Computed values

Formula  Space group  Case  Theory  Result
K2Hg(SO3)2  No. 166  -  DFT-r2SCAN  E_f -1.5 eV/atom
CaRhBeSi2  P4/nmm  temperature: 300  self-consistent phonons (a learned potential corrected by PBEsol, on DFT's structure as the potential relaxed it when warm)  static ω_min in the superlattice (300 K, SCPH, PBEsol-corrected MLIP) -35 cm^-1; static-limit frequency of the softest cell-doubling zone-boundary mode at 300 K from SCPH with a PBEsol-corrected interatomic potential -35 cm^-1; static frequency of the lowest zone-centre optic mode at 300 K from SCPH using a potential corrected to PBEsol 11 cm^-1; σ^A (300 K, SCPH, PBEsol-corrected MLIP) 0.23; SCPH volume V at T = 300 K using an interatomic potential corrected to PBEsol 15.81 Å3/atom; vibrational free energy at 300 K (SCPH, PBEsol-corrected ML potential) 18.3 meV atom⁻¹
SrAg2Ge2  No. 139  -  DFT-r2SCAN  300 K resistivity of 8-nm-wide square nanowires calculated with the r²SCAN functional 22.4 μΩ-cm
Ni3InGa2  No. 191  -  DFT-r2SCAN  300 K resistivity of 8-nm-wide square nanowires calculated with the r²SCAN functional 7.7 μΩ-cm
Ni4AlB4  No. 71  -  a learned potential, quasi-harmonic to first order, on a structure that the potential relaxed and DFT didn't  MLIP-predicted CLTE at T = 300 K, averaged over the three axes 10.3 ppm/°C; MLIP-predicted mean CLTE, 300 K to 1000 K 12.0 ppm/°C; Grüneisen γ (300 K, ML potential) 1.82; thermal pressure coefficient at 300 K from a machine-learning potential 6.61 MPa/K; lattice thermal expansion coefficient (1/a)(da/dT) at 300 K with an ML potential 11.1 ppm/°C; MLIP-predicted axial thermal expansion coefficient αb at 300 K 13.1 ppm/°C
SrAl2TiO6  No. 63  -  DFT-r2SCAN  average volume per atom 13 Å3/atom
BePtSe2  No. 131  -  DFT-HSE06  calculated electronic band gap 1.7 eV
KRh6Sb4  P-6m2  -  DFT-r2SCAN  net magnetic moment μ 0.0 μB per atom
SrGa2Br5Cl  No. 19  -  r2SCAN+rVV10  D_calc 4.16 g/cm3; signed distance to the hull of all other phases (positive above) 5 meV atom⁻¹; cohesive energy 3.32 eV/atom
BiI2Br  No. 12  -  DFT-HSE06  calculated electronic band gap 2.4 eV
monoclinic ZnWO4  -  -  DD-r2SCANH with spin-orbit coupling  calculated electronic band gap 5.0 eV
Y8C3I10  No. 12  -  r2SCAN+rVV10, from the Fermi surface  average plasma frequency 1.52 eV